Calculated properties

At the r2SCAN+rVV10 level, the reaction Ru(EtCp)2 → C14H17Ru* + H* (by C-H scission; Ru(EtCp)2 = bis(ethylcyclopentadienyl)ruthenium) at a full inhibitor layer of benzoic acid (bound by PhCOOH → C7H5O2* + ½ H2; 1.9 per nm²) on Ru (0001), bare (simulation cell cross-section 1.57 nm²) (remark: the inhibitors move aside, over an unknown barrier) shows a Bader atomic charge of the Ru atom taking part in the reaction, at the transition state of 0.11 e, a Bader atomic charge of the C atom taking part in the reaction, at the transition state of -0.26 e and a Bader atomic charge of the H atom taking part in the reaction, at the transition state of -0.05 e.